Computed values

the reaction Ir(C2H4)2Cp(g) + 5/6 chd(g) → Ir(s) + 25/18 C6H6(g) + 17/6 C2H4(g) (chd: 1,3-cyclohexadiene) was studied in optB88-vdW//rev-vdW-DF2 (remark: this method missed its lab check, putting depositions too far uphill), where its reaction energy (electronic) equals -0.89 eV, its reaction free energy ΔG(T = 200 °C, p$_{i}$ = 1 bar for each gas) equals -2.76 eV, its reaction free energy ΔG(T = 300 °C, p$_{i}$ = 1 bar for each gas) equals -3.12 eV and its reaction free energy ΔG(T = 400 °C, p$_{i}$ = 1 bar for each gas) equals -3.47 eV.
The reaction C2H2(g) → C2H2* (addition to dangling bonds; one C atom bonds to the bare site) at a bare Si atom on 3C-SiC(001)-2×1 with the rest of the surface covered by H (a neighbouring Si bears H, 1.52 nm² cell) was studied in ωB97M-V//r²SCAN+rVV10 (remark: not checked against measurements), where its energy of adsorption before reaction, with negative values for bound states equals -0.21 eV and its reaction energy from separated reactants to product equals -1.05 eV.
Within r²SCAN+rVV10 on rev-vdW-DF2 geometries, an ordered monolayer of the phosphonic acid C18H39O3P (R-PO(OH)2 → RPO3H* + ½ H2, R = octadecyl) on clean Nb(110) single-crystal surface (remark: not checked against measurements; a small difference, which magnifies errors) is found to have a reaction energy per additional molecule as coverage goes from 3.72 to 4.34 nm⁻² (negative if favourable) of -4.2 eV and a reaction energy per additional molecule as coverage goes from 4.34 to 5.21 nm⁻² (negative if favourable) of -4.8 eV.
An O atom (bonded to 3 Ga; 3.11 Å from the defect) at an O vacancy holding two H (charge 0; as two H on metals; the missing O was bonded to 2 Ga and 1 Zn; nearest metals Ga at 1.8 Å, Ga at 1.9 Å, Zn at 2.4 Å, Zn at 2.6 Å and Ga at 3.4 Å) in a-GaZnO (Ga:Zn = 1:1) was studied in r²SCAN (remark: such values missed their lab check; a learned potential made the glass; includes a lasting rearrangement of the glass), where its C_Q(¹⁷O) equals 5.07 MHz and its asymmetry η$_{Q}$ of the quadrupole coupling tensor equals 0.47.
the reaction [CH3][N]1[SiH]2[N]([CH3])[C]12[CH3]* → [CH3][N]1[Si]2[N]([CH3])[C]12[CH3]* + H* on Ni(111) was studied in optB88-vdW//rev-vdW-DF2 (remark: the same calculation in rev-vdW-DF2 missed its lab check; it probably has a faster way to split), where its transition-state energy relative to the adsorbed reactant equals 0.04 eV and its transition-state energy relative to the gas-phase reactant equals -3.51 eV.
MgZnO$_{2}$ (Pmc2₁) with 6.25% Nb substitution for Mg (1.3×10²¹ cm⁻³) (ordered alloy, periodic array of neutral dopants, at the undoped r2SCAN lattice, no spin-orbit coupling) was studied in HSE06 on r²SCAN geometries (remark: not checked against measurements; unreliable, as the coarse k-mesh may polarize the carriers falsely), where its energy of the minority-spin valence band edge relative to the majority-spin edge equals 0.008 eV and its conduction-band-edge spin splitting ΔE$_{c}$ (minority − majority) equals 0.065 eV.
An O atom (bonded to 2 In, 1 Ga and 1 Zn at 1.94 to 2.38 Å) in amorphous oxide with a metal composition of In:Ga:Zn = 1:2:1 (defect-free, quenched sample 7) was studied in HSE06 on r²SCAN geometries (remark: such values missed their lab check; a learned potential made the glass), where its C_Q(¹⁷O) equals -1.86 MHz.
Within r²SCAN, ScAl$_{3}$ [Pm$\bar{3}$m, #221] (L12 structure, in biaxial tension in (100), equal strains in the plane, free along its normal) is found to have an E$_{strain}$ at 0.8% biaxial strain of 1.5 meV per atom, an E$_{strain}$ at 2% biaxial strain of 9.2 meV per atom, an E$_{strain}$ at 4% biaxial strain of 34.5 meV per atom, an E$_{strain}$ at 6% biaxial strain of 72.6 meV per atom and an E$_{strain}$ at 8% biaxial strain of 120.1 meV per atom.
N,F-codoped polar orthorhombic HfO$_{2}$ (Pca2_1) with N on 3.12% and F on 3.12% of the anion sites (stress-free, Hf32O60N2F2 cell, uniform polarization reversal with the polar and spacer layers swapping roles) was studied in HSE06 on r²SCAN+rVV10 geometries (remark: another path to the same state is lower), where its calculated bandgap (at the transition state) equals 6.0 eV.
Within BEEF-vdW on rev-vdW-DF2 geometries, an ordered monolayer of the thiol C6H5F9S (R-SH → RS* + ½ H2, R = 1H,1H,2H,2H-perfluorohexyl) on bare Ta(110) (remark: this kind of calculation missed its lab check) is found to have a most favourable monolayer density in terms of energy per molecule (of 2.61, 3.26 and 3.72) of 3.26 molecules/nm².
Within r²SCAN+rVV10, the reaction Si-O + H2S → Si-SH + H-O of one molecule with one Si-O bond in vitreous Si$_{2}$N$_{2}$O (at one 1.64 Å bond picked as typical, with the attacked Si bonded to 1 O and 3 N, and the leaving O to 2 Si at an angle of 133° to the bond, in the product) (remark: a learned potential made the glass; the attacked bond doesn't fully break) is found to have a net Bader charge of the silicon atom under attack of 3.04 e, a partial charge (Bader) on the leaving O of -1.52 e, a QTAIM charge of the molecule's S atom of -0.66 e and a net Bader charge on the transferring H of 0.66 e.
A Ge atom (bonded to 4 Cl, and to 2 O of the surface) of intact adsorbed GeCl4 on hydroxylated ($\bar{1}$11) surface of monoclinic HfO$_{2}$ with 2.3 terminal and 2.3 bridging OH groups per nm² (coverage 0.76 per nm²) was studied in PBEsol ΔSCF on r²SCAN+rVV10 geometries (remark: its lab check passed, but had no case like this; a 3p hole stands in for the 3d one; at best metastable, as a reacted form is lower), where its Ge 3d5/2 BE (vs. E$_{vac}$ of the adsorbate-free surface, one-point calibration to experiment) equals 36.66 eV.
An In atom (bonded to 6 O; to 5 O without the defect; 3.77 Å from the defect) at an O vacancy (charge +2; the missing O was bonded to 3 In and 1 Zn; nearest metals In at 2.0 Å, Zn at 2.2 Å, In at 2.4 Å, In at 2.5 Å and In at 3.5 Å) in a-InZnO (In:Zn = 1:1) was studied in r²SCAN (remark: not checked against measurements; a learned potential made the glass; without the cell's charged background, about 0.2 eV higher per unit of positive charge; with the core hole its sign may differ), where its initial-state ΔBE(In 1s) vs. the In mean in the defect-free film equals -0.09 eV and its initial-state In 1s core-level binding energy shift relative to the same atom in the defect-free structure equals -0.18 eV.
Within r²SCAN, the 12 O atoms (those within 4 Å of the defect) at an O vacancy holding one H (charge +1; as H on metal; the missing O was bonded to 4 In; nearest metals In at 2.1 Å, In at 2.2 Å, In at 2.4 Å, In at 2.7 Å and Zn at 3.0 Å) in amorphous oxide with a metal composition of In:Ga:Zn = 2:1:3 (remark: not checked against measurements; a learned potential made the glass; without the cell's charged background, about 0.2 eV higher per unit of positive charge) is found to have a mean initial-state chemical shift in O 1s binding energy with respect to the same sites in the defect-free host of 0.21 eV.
Within r²SCAN ΔSCF on r²SCAN+rVV10 geometries, a surface As atom (bonded to H and 3 Ga; 0.6 Å below the adsorbate-free surface's top heavy atom) beside the adsorbed product of the step N2H4 → NHNH2* + H* (N2H4 dissociates at a bond to H) on bare (110) face of GaAs (coverage 0.74 per nm²) (remark: its lab check passed, but had no case like this; the product may have lower forms) is found to have an As 3d5/2 relative binding energy (substrate line set to zero) of 0.50 eV, an initial-state part of BE(As 3d5/2) − BE(substrate As 3d5/2) of 0.02 eV and a final-state contribution to the As 3d5/2 core-level shift relative to the substrate peak of 0.48 eV.
Within transition-state theory with Eckart tunneling on PBE0-D3(BJ)//ωB97X-D3(BJ), the gas-phase ligand-exchange reaction SiF$_{4}$ + BBr$_{3}$ → SiBrF$_{3}$ + BBr$_{2}$F (remark: not checked against measurements) is found to have a log10 k at 100 °C (high-pressure limit, k in cm³ molecule⁻¹ s⁻¹) of -30.2, a log10 k at 200 °C (high-pressure limit, k in cm³ molecule⁻¹ s⁻¹) of -26.8, a log10 k at 300 °C (high-pressure limit, k in cm³ molecule⁻¹ s⁻¹) of -24.6 and a log10 k at 400 °C (high-pressure limit, k in cm³ molecule⁻¹ s⁻¹) of -23.0.
Within HSE06 on r²SCAN geometries, an O atom (bonded to 1 Ga and 3 Zn at 1.87 to 2.19 Å) in a-GaZnO (Ga:Zn = 1:2) (defect-free, quenched sample 3) (remark: such values missed their lab check; a learned potential made the glass; the sign means little, as η is near 1) is found to have a C_Q(¹⁷O) of 3.13 MHz.
the aqueous oxidation of the Si-Si bond of Si(SiH3)2F-SiH3 (a cluster model of silicon) by H2O2 with F⁻ (3 further explicit waters, etchant at 1 mol/L, its parts already together, multistep oxidation) was studied in ωB97M-V/SMD//B3LYP-D4 (remark: this method missed its lab check; the change with temperature is unreliable), where its Gibbs free energy barrier at 80 °C (largest rise from the reactants or any preceding minimum) equals 56.7 kJ mol⁻¹ and its lg(k/s⁻¹) per bond from Eyring theory at 80 °C and c(preassociated etchant) = 1 mol/L equals 4.5.
the oxidative addition reaction CoCl$_{2}$ + SiH$_{2}$Cl$_{2}$ → Co(SiH$_{2}$Cl)Cl$_{3}$ in the gas phase was studied in PW6B95-D3(BJ)//ωB97X-D3(BJ) (remark: the same calculation in ωB97M-V missed its lab check on transition metals' reaction enthalpies; a species has a lower, rearranged form; a species is a high-lying sextet, not what would really form), where its ΔH$_{rxn}$ at 298 K equals 257.5 kJ mol⁻¹.
Within GGA-PBEsol, the band of the symmetric C-H stretch of CH3 bonded to N (6 modes per cell) at the reacting site after the step O-H* + HfCp(NMe2)3 → O-Hf(NMe2)3* + CpH on α-cristobalite SiO2(101) with 4.9 single silanols per nm² (1.6 nm² cell) (remark: not checked against measurements; the product may have lower forms) is found to have an infrared intensity per cell for polarization perpendicular to the surface of 120 km/mol.
the water-solvated [Fe(CH$_{2}$N$_{5}$)$_{2}$(H$_{2}$O)$_{4}$] complex (octahedral, quintet, ligand bound by 2 ring N; ligand, in any protonation state: 5-aminotetrazolate) was studied in ωB97M-V/SMD//B3LYP-D4 with no outer waters, where its HOMO energy equals -8.544 eV, its LUMO energy (may be a diffuse state) equals 0.670 eV, its solvation energy ΔE$_{solv}$ in implicit solvent equals -182.7 kJ mol⁻¹ and its magnitude of the dipole moment equals 9.32 D.
a near-interface N vacancy complexed with 2 H atoms for Si$_{3}$N$_{4}$ on the polar faces of GaN (1.4 Å into the GaN from interface 1, the Ga face, (0001), of GaN against Si3N4) was studied in HSE (remark: one site in one model; the passivant doesn't stay bonded at the defect; its depth differs with its charge; not checked against measurements), where its binding energy (positive if bound) relative to 2 separate atoms of interstitial H 4.9 Å into the GaN (Fermi level at the VBM of GaN) equals -0.08 eV and its binding energy (positive if bound) relative to 2 separate atoms of interstitial H 4.9 Å into the GaN (Fermi level at mid-gap of GaN) equals 0.81 eV.
Within r²SCAN on HSE06 geometries, the N-Ca pair ($\mathrm{N_{O}}$–$\mathrm{Ca_{Y}}$) in cubic Y$_{2}$O$_{3}$ (charge +2, spin 1, on the Y site with 6 O at a mean 2.28 Å, about C1 symmetry, nucleus: O with 4 Y at 2.28 to 2.31 Å, 2.89 Å from the atom with the most spin) (remark: in a test radical the isotropic part was over 25% off the all-electron value) is found to have a ¹⁷O hyperfine coupling (A$_{xx}$ + A$_{yy}$ + A$_{zz}$)/3 of -3.31 MHz and an anisotropic ¹⁷O hyperfine coupling constant b (A∥ = a + 2b) of -2.71 MHz.
Rh diffusion via vacancies in TiC [Fm$\bar{3}$m, #225] (on Ti's site, paired with a vacancy of Ti) was studied in optB86b-vdW on r²SCAN geometries (remark: not checked against measurements; an upper bound; a lower path may be missing; activation energies built on it missed their lab check), where its 3D migration barrier equals 5.20 eV and its highest saddle-point energy for solute jumps, relative to the most stable solute–vacancy pair equals 4.51 eV.